Compound; Space group; Theory; Average electron effective mass [m_0]
C13H12N4O4; P21; r2SCAN+rVV10; 10.00
Ac2(CN2)Se2; No. 12; r2SCAN meta-GGA; 1.30
Sr2CaMoO6; No. 225; r2SCAN meta-GGA; 0.96
K4Sc3GaO8; No. 166; r2SCAN meta-GGA; 0.52
RbCuICl6; No. 5; r2SCAN+rVV10; 17.00
RaFeCl4; I4122; r2SCAN+U+rVV10; 47.00
Rb3AgNp2S6; C2/m; r2SCAN+rVV10; 14.00
Ca2IClF2; No. 99; r2SCAN+rVV10; 0.71
VSe4Br; No. 15; r2SCAN+rVV10; 2.00
K4FeO4; No. 2; r2SCAN+U; 42.00
YBiO3; Pnma; r2SCAN meta-GGA; 0.86
Co2Mn3Cr(PO4)6; No. 1; r2SCAN+U; 1.30
TlPaTeO6; P-31c; r2SCAN meta-GGA; 23.00
SrMg2Bi2; No. 139; r2SCAN+rVV10; 0.31
NaAlH2; Pm; r2SCAN meta-GGA; 0.55
Sr3Ga3Ge2NbO14; No. 150; r2SCAN meta-GGA; 0.94